| Compound | System | Theory | Remark | Binding energy (positive if bound) relative to interstitial H 4.1 Å into the amorphous SiO2 (Fermi level at the VBM of amorphous InGaZnO4) [eV] | Binding energy (positive if bound) relative to interstitial H 4.1 Å into the amorphous SiO2 (Fermi level at the CBM of amorphous InGaZnO4) [eV] |
|---|---|---|---|---|---|
| V_O–H complex near the a-SiO2/a-InGaZnO4 interface | z = 0.8 Å into amorphous InGaZnO4, with z = 0 at interface 1 | DFT-r2SCAN | one site in one model; a lower structure may be missing; the passivant doesn't stay bonded at the defect; includes a wider rearrangement of the stack; not checked against measurements | 1.16 | 1.16 |